DFT results

With r2SCAN+rVV10, we obtain for Sr2SbH (No. 129) (at 600 K) a frequency below which heat is carried in 100 nm grains (50%) of 69 cm-1 and a frequency below which heat is carried in 100 nm grains (90%) of 128 cm-1.

Calculations on VSiF6 (R-3) (at 300 K) with r2SCAN+U yield a frequency below which heat is carried in 100 nm grains (50%) of 79 cm-1 and a frequency below which heat is carried in 100 nm grains (90%) of 243 cm-1.

With r2SCAN meta-GGA, we obtain for MnRh2Se4 (Fd-3m) (at 300 K) a frequency below which heat is carried in 100 nm grains (50%) of 66 cm-1 and a frequency below which heat is carried in 100 nm grains (90%) of 156 cm-1.

With r2SCAN meta-GGA, we obtain for Sc2CrTeO8 (No. 65) (at 300 K) a frequency below which heat is carried in 100 nm grains (50%) of 124 cm-1 and a frequency below which heat is carried in 100 nm grains (90%) of 311 cm-1.

Calculations on MnPt3O6 (No. 65) (at 600 K) with r2SCAN+U yield a frequency below which heat is carried in 100 nm grains (50%) of 98 cm-1 and a frequency below which heat is carried in 100 nm grains (90%) of 252 cm-1.

Calculations on zinc diphosphide (No. 33) (at 600 K) with r2SCAN meta-GGA yield a frequency below which heat is carried in 100 nm grains (50%) of 68 cm-1 and a frequency below which heat is carried in 100 nm grains (90%) of 143 cm-1.

Calculations on magnesium manganese silicate olivine (at 300 K) with r2SCAN+U yield a frequency below which heat is carried in 100 nm grains (50%) of 102 cm-1 and a frequency below which heat is carried in 100 nm grains (90%) of 276 cm-1.

With r2SCAN meta-GGA, we obtain for Ca6SnO8 (No. 225) (at 300 K) a frequency below which heat is carried in 100 nm grains (50%) of 103 cm-1 and a frequency below which heat is carried in 100 nm grains (90%) of 269 cm-1.

Calculations on half-Heusler HfCoBi (No. 216) (at 600 K) with r2SCAN meta-GGA yield a frequency below which heat is carried in 100 nm grains (50%) of 87 cm-1 and a frequency below which heat is carried in 100 nm grains (90%) of 134 cm-1.

Calculations on BaGd2ZnO5 (No. 62) (at 600 K) with r2SCAN meta-GGA yield a frequency below which heat is carried in 100 nm grains (50%) of 55 cm-1 and a frequency below which heat is carried in 100 nm grains (90%) of 259 cm-1.

Calculations on BaCa2Sb2 (No. 164) (at 600 K) with r2SCAN+rVV10 yield a frequency below which heat is carried in 100 nm grains (50%) of 49 cm-1 and a frequency below which heat is carried in 100 nm grains (90%) of 78 cm-1.

With r2SCAN meta-GGA, we obtain for YLF (yttrium lithium fluoride) (at 300 K) a frequency below which heat is carried in 100 nm grains (50%) of 76 cm-1 and a frequency below which heat is carried in 100 nm grains (90%) of 266 cm-1.

With r2SCAN meta-GGA, we obtain for Cu2B2Se3S (No. 5) (at 600 K) a frequency below which heat is carried in 100 nm grains (50%) of 56 cm-1 and a frequency below which heat is carried in 100 nm grains (90%) of 157 cm-1.

Calculations on cubic antiperovskite Sr3BiN (at 600 K) with r2SCAN+rVV10 yield a frequency below which heat is carried in 100 nm grains (50%) of 74 cm-1 and a frequency below which heat is carried in 100 nm grains (90%) of 296 cm-1.

Calculations on Zn3In2Se6 (No. 146) (at 600 K) with r2SCAN+rVV10 yield a frequency below which heat is carried in 100 nm grains (50%) of 37 cm-1 and a frequency below which heat is carried in 100 nm grains (90%) of 69 cm-1.

With r2SCAN meta-GGA, we obtain for Ba4RhSbO8 (Cmmm) (at 600 K) a frequency below which heat is carried in 100 nm grains (50%) of 62 cm-1 and a frequency below which heat is carried in 100 nm grains (90%) of 349 cm-1.

Calculations on Mg31NiO32 (No. 221) (at 600 K) with r2SCAN+U yield a frequency below which heat is carried in 100 nm grains (50%) of 164 cm-1 and a frequency below which heat is carried in 100 nm grains (90%) of 446 cm-1.

With r2SCAN meta-GGA, we obtain for K2ThF6 (No. 189) (at 300 K) a frequency below which heat is carried in 100 nm grains (50%) of 55 cm-1 and a frequency below which heat is carried in 100 nm grains (90%) of 275 cm-1.

With r2SCAN meta-GGA, we obtain for Ca2MnN3 (P-1) (at 600 K) a frequency below which heat is carried in 100 nm grains (50%) of 96 cm-1 and a frequency below which heat is carried in 100 nm grains (90%) of 326 cm-1.

With r2SCAN+rVV10, we obtain for GaAlSbAs (No. 160) (at 300 K) a frequency below which heat is carried in 100 nm grains (50%) of 71 cm-1 and a frequency below which heat is carried in 100 nm grains (90%) of 124 cm-1.

Calculations on CuGaTeSe (I212121) (at 300 K) with r2SCAN+rVV10 yield a frequency below which heat is carried in 100 nm grains (50%) of 47 cm-1 and a frequency below which heat is carried in 100 nm grains (90%) of 95 cm-1.

Calculations on Rb2MnP2S6 (No. 14) (at 300 K) with r2SCAN+rVV10 yield a frequency below which heat is carried in 100 nm grains (50%) of 41 cm-1 and a frequency below which heat is carried in 100 nm grains (90%) of 177 cm-1.

With r2SCAN meta-GGA, we obtain for BaP10 (Cmc21) (at 600 K) a frequency below which heat is carried in 100 nm grains (50%) of 108 cm-1 and a frequency below which heat is carried in 100 nm grains (90%) of 208 cm-1.

With r2SCAN+rVV10, we obtain for Rb2K2HgSb2 (No. 166) (at 300 K) a frequency below which heat is carried in 100 nm grains (50%) of 24 cm-1 and a frequency below which heat is carried in 100 nm grains (90%) of 59 cm-1.

Calculations on SiS2-type beryllium chloride (at 300 K) with r2SCAN+rVV10 yield a frequency below which heat is carried in 100 nm grains (50%) of 126 cm-1 and a frequency below which heat is carried in 100 nm grains (90%) of 260 cm-1.

With r2SCAN meta-GGA, we obtain for Cr2HfS4 (C2/m) (at 300 K) a frequency below which heat is carried in 100 nm grains (50%) of 63 cm-1 and a frequency below which heat is carried in 100 nm grains (90%) of 150 cm-1.

Calculations on MgCoGe2O6 (No. 2) (at 600 K) with r2SCAN+U yield a frequency below which heat is carried in 100 nm grains (50%) of 89 cm-1 and a frequency below which heat is carried in 100 nm grains (90%) of 236 cm-1.

Calculations on In2SnSiP4 (No. 42) (at 600 K) with r2SCAN meta-GGA yield a frequency below which heat is carried in 100 nm grains (50%) of 48 cm-1 and a frequency below which heat is carried in 100 nm grains (90%) of 96 cm-1.

With r2SCAN meta-GGA, we obtain for AgPdF6 (No. 2) (at 300 K) a frequency below which heat is carried in 100 nm grains (50%) of 55 cm-1 and a frequency below which heat is carried in 100 nm grains (90%) of 189 cm-1.

Calculations on ordered ZnSe0.8S0.2 (No. 160) (at 300 K) with r2SCAN meta-GGA yield a frequency below which heat is carried in 100 nm grains (50%) of 62 cm-1 and a frequency below which heat is carried in 100 nm grains (90%) of 121 cm-1.

Calculations on Ca2Zr7O16 (R-3) (at 300 K) with r2SCAN meta-GGA yield a frequency below which heat is carried in 100 nm grains (50%) of 89 cm-1 and a frequency below which heat is carried in 100 nm grains (90%) of 214 cm-1.

Calculations on Sr2ZnS3 (Pnma) (at 600 K) with r2SCAN meta-GGA yield a frequency below which heat is carried in 100 nm grains (50%) of 53 cm-1 and a frequency below which heat is carried in 100 nm grains (90%) of 135 cm-1.